r²SCAN+D4 gives Li2Zr(CN2)3 (R-3c) a formation energy per atom of -0.7 eV per atom. DFT (r2SCAN) predicts that K3Sm(BO3)2 (Pnma) has a formation energy per atom of -2.7 eV per atom. DFT (r2SCAN) predicts that yttrium cobalt silicide (YCoSi) (Pnma) has a formation energy per atom of -0.7 eV per atom. r²SCAN+rVV10 predicts that titanium indium boride (Ti2InB2) (P-6m2) has a formation energy per atom of -0.8 eV per atom. DFT (r2SCAN) gives sodium silver oxide (NaAg3O2) (Ibam) a formation energy per atom of -0.6 eV per atom. DFT (r2SCAN) gives TaCuGa intermetallic (Cmcm) a formation energy per atom of -0.3 eV per atom. r²SCAN+rVV10 gives K2Ga2Sb2O7 (P-3) a formation energy per atom of -1.9 eV per atom. DFT (r2SCAN) gives lithium rhodium palladium germanide (LiRhPdGe) (F-43m) a formation energy per atom of -0.6 eV per atom.